Computed values

formula, case, method, remark, segregation energy from its most stable site in bulk RuAl (negative if bound) (mean per solute atom) [eV]
oxygen-containing Σ75 asymmetric boundary (3 -4 0)/(2 -11 10) (52.2° misorientation) in RuAl (CsCl type), "lowest arrangement found, 4.5 solute atoms per nm²", RPBE, not checked against measurements; the solute changed the boundary's structure; a lower structure may exist, -2.25